Simulation summary

| Formula | Case | Method | Remark | Result |
|---|---|---|---|---|
| amorphous SiO2 with 4.1×10¹⁴ OH/cm² | reaction AlH3(NMe3) → AlH3* + NMe3 (AlH3(NMe3) = trihydrido(trimethylamine)aluminium), 1.45 nm² surface unit cell | HSE06-D3(BJ)//r2SCAN+rVV10 | not checked against measurements; one patch of a glass that a learned potential made; the slab has a lower form | energy of the adsorbed products relative to the separated reactants -0.42 eV; net reaction energy with reactants and products at infinite separation 0.19 eV; product desorption energy 0.62 eV |
| amorphous HfO2 with 6.7×10¹⁴ OH/cm² | reaction C6H9* + H2O → BuCCH + OH* at a full inhibitor layer of 1-hexyne (bound by BuCCH + OH* → C6H9* + H2O; 5.0 per nm²), 1.19 nm² surface unit cell | ωB97M-V//r2SCAN+rVV10 | r2SCAN+rVV10 missed its lab check on layers' densities and losses; one patch of a glass that a learned potential made; other bonds change too; the reference surface relaxed to a lower form | ΔE‡ (from the adsorbed state) 1.02 eV; transition-state level, with the zero of energy at the separated reactants 0.10 eV; energy of the adsorbed products relative to the separated reactants -0.93 eV; net reaction energy with reactants and products at infinite separation -0.50 eV; product desorption energy 0.43 eV |
| TiN(100) (clean surface) | reaction Mn(iPr-amd)2 → Mn(iPr-amd)* + iPr-amd* (Mn(iPr-amd)2 = bis(N,N'-diisopropylacetamidinato)manganese) at a full inhibitor layer of aniline (bound by aniline → C6H6N* + ½ H2; 4.5 per nm²), A = 1.78 nm², P = 10 Pa | transition-state theory on r2SCAN+rVV10 | not checked against measurements; a structure isn't fully relaxed; a surface atom is drawn up, over an unknown barrier; from a constrained structure, not a true saddle; with estimated vibrations | log10 of the prefactor of the reaction from the adsorbed state in s⁻¹ at 250 °C 12.1; log10 of the first-order rate constant for reaction of the adsorbed species, in s⁻¹, at 250 °C -59.8 |
| CoSi2(111) (bare, Si-Co-Si termination) | reaction Ru(tmm)(CO)3 → Ru(tmm)(CO)2* + CO* (with further changes of bonds; Ru(tmm)(CO)3 = tricarbonyl(trimethylenemethane)ruthenium), A = 1.10 nm², P = 10 Pa | transition-state theory on rev-vdW-DF2//r2SCAN+rVV10 | this method missed its lab check on sticking probabilities; a higher saddle may lie on the way; a lower path may exist; a lower, reacted state exists; includes a rearrangement of the surface; the adsorbed molecule has a nearly broken bond | k_B T² d ln k/dT for the reaction from the adsorbed state at 250 °C 1.04 eV; log10 of the first-order rate constant for reaction of the adsorbed species, in s⁻¹, at 250 °C 3.5; log10 of the one-way (forward) rate per site in s⁻¹ at 250 °C, with no reverse reaction 3.4 |
| Mo(110) (clean surface) | reaction Si(OH)(OtBu)3 → Si(OH)(OtBu)2* + OtBu* (Si(OH)(OtBu)3 = tris(tert-butoxy)(hydroxy)silane) at a full inhibitor layer of (dimethylamino)trimethylsilane (bound by SiMe3(NMe2) → SiC5H14N* + ½ H2; 2.0 per nm²), 1.54 nm² surface unit cell | r2SCAN+rVV10 | not checked against measurements; a higher saddle may lie on the way; from a constrained structure, not a true saddle; the inhibitors move aside, over an unknown barrier | transition-state level, with the zero of energy at the separated reactants 2.94 eV; ΔE‡ (from the adsorbed state) 3.70 eV; shift of the transition-state energy by the inhibitor, inhibited less uninhibited surface, each at its best site 4.62 eV |
| Ru(0001) (clean surface) | reaction Ru(tmm)(CO)3 → C7H5O3Ru* + H* (by C-H scission; Ru(tmm)(CO)3 = tricarbonyl(trimethylenemethane)ruthenium) at a full inhibitor layer of (dimethylamino)dimethyl(octyl)silane (bound by SiMe2(nOct)(NMe2) → SiC12H28N* + ½ H2; 1.9 per nm²), A = 1.57 nm², P = 10 Pa | transition-state theory on rev-vdW-DF2//r2SCAN+rVV10 | not checked against measurements; an unconfirmed saddle; with estimated vibrations | log10 of the first-order rate constant for reaction of the adsorbed species, in s⁻¹, at 250 °C 4.4 |
| OH-terminated wz-CoO(0001), 5.7 bridge-bonded OH per nm², a model for cobalt's native oxide | bis(dimethylamino)dimethylsilane adsorbed, 1.40 nm² surface unit cell | r2SCAN+rVV10 | includes a rearrangement of the surface | adsorption-induced dipole moment per cell, positive if its positive end points away from the surface 0.31 e Å; vibrational zero-point term in the adsorption energy 0.13 eV; adsorption entropy ΔS_ads at 250 °C and 1 bar, harmonic approximation -265 J/(mol K) |
| bare WC(0001) with W termination | reaction Mo(CO)6 → MoC4O4* + CO* + CO*, A = 0.88 nm², P = 10 Pa | transition-state theory on optB88-vdW//r2SCAN+rVV10 | r2SCAN+rVV10 missed its lab check on sticking probabilities; a higher saddle may lie on the way; an upper limit; no saddle was found; other bonds change too | log10(r_net / s⁻¹) per site at 150 °C, competing reactions neglected 4.2; log10(r_net / s⁻¹) per site at 250 °C, competing reactions neglected 4.2; log10(r_net / s⁻¹) per site at 350 °C, competing reactions neglected 4.1; log10(r_net / s⁻¹) per site at 450 °C, competing reactions neglected 4.1 |
| Cu(111) (clean surface) | reaction [C6H6N]* + Ta(NtBu)(NMe2)3 → NMe2* + [C6H6N]Ta(NtBu)(NMe2)2 (Ta(NtBu)(NMe2)3 = (tert-butylimido)tris(dimethylamido)tantalum) at a full inhibitor layer of aniline (bound by aniline → C6H6N* + ½ H2; 5.4 per nm²), A = 1.48 nm², P = 10 Pa | transition-state theory on rev-vdW-DF2//r2SCAN+rVV10 | not checked against measurements; a surface atom is drawn up, over an unknown barrier; an inhibitor lifts off the surface, over an unknown barrier; from a constrained structure, not a true saddle; the products lie above the transition state; with estimated vibrations | log10(r_net / s⁻¹) per site at 150 °C, competing reactions neglected -17.2; log10(r_net / s⁻¹) per site at 250 °C, competing reactions neglected -14.6; log10(r_net / s⁻¹) per site at 350 °C, competing reactions neglected -13.0 |
| hydrogen-passivated Si0.5Ge0.5(100)-(2×1) surface with a single H on every dimer atom | reaction MoOCl4 → MoOCl3* + Cl* (opening one of the surface's Si-Ge bonds), 1.22 nm² surface unit cell | optB88-vdW//r2SCAN+rVV10 | r2SCAN+rVV10 missed its lab check on barriers; a lower path may exist; a spin crossing wasn't calculated; a structure isn't fully relaxed; its electronic state is in doubt; one random arrangement of the alloy; other bonds change too | transition-state level, with the zero of energy at the separated reactants -0.16 eV |
| MoO2Br2-reacted amorphous MoO3 (4.1 OH/nm², molybdenum native-oxide model), i.e. after O-H* + MoO2Br2 → O-MoO2Br* + HBr | reaction MoO2Br* + H2 → MoHO2* + HBr, A = 1.46 nm², P = 10 Pa | transition-state theory on r2SCAN+rVV10 | not checked against measurements; one patch of a glass that a learned potential made; the precursor's own reaction is doubtful | common logarithm of k_des in s⁻¹ for the volatile product at 250 °C 12.1; log10 of the probability of reaction per gas-surface collision at 250 °C -14.5 |
| Ir(111) (clean surface) | bis(cyclopentadienyl)ruthenium adsorbed, A = 1.02 nm², P = 10 Pa | transition-state theory on r2SCAN+rVV10 | crowded by its periodic images; the adsorbed molecule has a nearly broken bond | log10 of the equilibrium fractional coverage of the molecular (non-dissociated) precursor state at 250 °C, ignoring its reactions 0.0 |
| β-Si3N4(0001) with 6.0 OH and 6.0 NH per nm², carrying the product of Mo(cht)(CO)3 → Mo(cht)(CO)2* + CO | H2 adsorbed, 1.50 nm² surface unit cell | transition-state theory on r2SCAN+rVV10 | not checked against measurements; the precursor's own reaction is doubtful; the slab has a lower form | base-10 logarithm of the Arrhenius A factor for non-dissociative desorption in s⁻¹ at 250 °C 12.7; log10 of the molecular desorption rate constant in s⁻¹ at 150 °C 12.9; log10 of the molecular desorption rate constant in s⁻¹ at 250 °C 12.9; log10 of the molecular desorption rate constant in s⁻¹ at 350 °C 12.8; log10 of the molecular desorption rate constant in s⁻¹ at 450 °C 12.8 |
| adsorbate-free Ge(100) with p(2×2) dimer buckling | reaction Ge2H6 → GeH3* + GeH3*, 1.28 nm² surface unit cell | r2SCAN+rVV10 | not checked against measurements | energy of the adsorbed products relative to the separated reactants -1.98 eV |
| Co(0001) (clean surface) | reaction Ru(tmm)(CO)3 → Ru(tmm)(CO)2* + CO* (Ru(tmm)(CO)3 = tricarbonyl(trimethylenemethane)ruthenium) at a full inhibitor layer of trimethoxy(propyl)silane (bound by Si(nPr)(OMe)3 → SiC6H15O3* + ½ H2; 1.4 per nm²), 1.47 nm² surface unit cell | r2SCAN+rVV10 | not checked against measurements; from a constrained structure, not a true saddle; the inhibitors move aside, over an unknown barrier | transition-state level, with the zero of energy at the separated reactants -2.02 eV; shift of the transition-state energy by the inhibitor, inhibited less uninhibited surface, each at its best site 0.66 eV |
| Si(100)-(2×1) with two H per dimer, one on each dimer atom | reaction Ru(acac)2(CO)2 → Ru(acac)(CO)2* + acac* (opening one of the surface's Si-Si bonds; Ru(acac)2(CO)2 = bis(acetylacetonato)dicarbonylruthenium), A = 2.36 nm², P = 10 Pa | transition-state theory on rev-vdW-DF2//r2SCAN+rVV10 | this method missed its lab check on sticking probabilities; a higher saddle may lie on the way; a lower path may exist; the saddle may be that of another motion; with estimated vibrations | log10 of the first-order rate constant for reaction of the adsorbed species, in s⁻¹, at 250 °C -2.3 |
| amorphous Al2O3 with 7.2×10¹⁴ OH/cm² | reaction O-[C10H23Si]* + MoO2Cl2 → O-MoOCl2(O[C10H23Si])* at a full inhibitor layer of (dimethylamino)dimethyl(octyl)silane (bound by SiMe2(nOct)(NMe2) + H* → SiC10H23* + C2H7N; 2.7 per nm²), 1.11 nm² surface unit cell | HSE06-D3(BJ)//r2SCAN+rVV10 | not checked against measurements; an unconfirmed saddle; one patch of a glass that a learned potential made; the slab has a lower form | transition-state level, with the zero of energy at the separated reactants 0.55 eV; ΔE‡ (from the adsorbed state) 1.32 eV |
| W(110) (clean surface) | reaction ZrCl4 → ZrCl3* + Cl* at a full inhibitor layer of butanethiol (bound by BuSH → C4H9S* + ½ H2; 6.1 per nm²), A = 1.48 nm², P = 10 Pa | transition-state theory on r2SCAN+rVV10 | not checked against measurements; from a constrained structure, not a true saddle; the final products' energy is unknown; the top may be a constrained point on the way into the layer; with estimated vibrations | log10(r_net / s⁻¹) per site at 150 °C, competing reactions neglected -39.4; log10(r_net / s⁻¹) per site at 250 °C, competing reactions neglected -31.9; log10(r_net / s⁻¹) per site at 350 °C, competing reactions neglected -26.8 |
| pristine NiSi(010) in the Pnma setting, where b is the smallest lattice parameter | tetrakis(ethylmethylamido)hafnium adsorbed, 2.26 nm² surface unit cell | rev-vdW-DF2//r2SCAN+rVV10 | not checked against measurements; the slab has a lower form | energy change on adsorption of the intact molecule (negative if bound) -2.54 eV |
| amorphous WO3 with 4.1 OH per nm² (a model of tungsten's native oxide), carrying the product of MoO2(acac)2 → MoO2(acac)* + acac* | H2 adsorbed, 1.46 nm² surface unit cell | transition-state theory on HSE06-D3(BJ)//r2SCAN+rVV10 | not checked against measurements; one patch of a glass that a learned potential made; the precursor's own reaction is doubtful | Arrhenius activation energy for molecular desorption (250 °C) 0.00 eV; log10 of the molecular desorption rate constant in s⁻¹ at 150 °C 12.6; log10 of the molecular desorption rate constant in s⁻¹ at 250 °C 12.6; log10 of the molecular desorption rate constant in s⁻¹ at 350 °C 12.6; log10 of the molecular desorption rate constant in s⁻¹ at 450 °C 12.6 |
| TiC(100) (clean surface) | reaction [C4H9S]* + Hf(NMe2)4 → NMe2* + [C4H9S]Hf(NMe2)3 (Hf(NMe2)4 = tetrakis(dimethylamido)hafnium) at a full inhibitor layer of butanethiol (bound by BuSH → C4H9S* + H*; 2.5 per nm²), less one molecule per cell,, A = 1.21 nm², P = 10 Pa | transition-state theory on rev-vdW-DF2//r2SCAN+rVV10 | not checked against measurements; from a constrained structure, not a true saddle; with estimated vibrations | log10 of the backward rate constant (s⁻¹) at 250 °C 9.4; log10 of the probability of reaction per gas-surface collision at 250 °C -9.5 |
| model Ru native oxide: disordered RuO2 overlayer on Ru(0001), 3.8 OH per nm² | reaction O-[C4H12NSi]* + Ru(EtCp)2 → O-Ru(EtCp)* + [C4H12NSi]EtCp (Ru(EtCp)2 = bis(ethylcyclopentadienyl)ruthenium) at a full inhibitor layer of bis(dimethylamino)dimethylsilane (bound by SiMe2(NMe2)2 + H* → SiC4H12N* + C2H7N; 1.9 per nm²), A = 1.57 nm², P = 10 Pa | transition-state theory on rev-vdW-DF2//r2SCAN+rVV10 | not checked against measurements; from a constrained structure, not a true saddle; its electronic state is in doubt; one patch of a glass that a learned potential made; with estimated vibrations | log10 of the first-order rate constant for reaction of the adsorbed species, in s⁻¹, at 250 °C -37.4 |
| bare NiAl(110) | reaction MoOCl4 → MoOCl3* + Cl*, 0.92 nm² cell | r2SCAN+rVV10 | not checked against measurements | energy of the adsorbed products relative to the separated reactants -3.51 eV |
| bare Cu(110) versus methylated amorphous SiO2 (a model of SiOCH), with 2.8 Si-CH3 and 1.4 OH per nm² | initial uptake of bis(ethylcyclopentadienyl)ruthenium with no inhibitor, precursor at 10 Pa | transition-state theory on optB88-vdW//r2SCAN+rVV10 (no better than guessing on published processes) | r2SCAN+rVV10 missed its lab check on sticking probabilities; first steps on ideal surfaces, not a film's selectivity; one patch of a glass that a learned potential made; the slab may have a lower form; this approach missed its lab check on selectivity; uptake on Cu(110) may be too high; uptake on SiOCH may be too high | log10[uptake rate on Cu(110) / uptake rate on SiOCH] at 250 °C 11.8; log10[uptake rate on Cu(110) / uptake rate on SiOCH] at 350 °C 9.2 |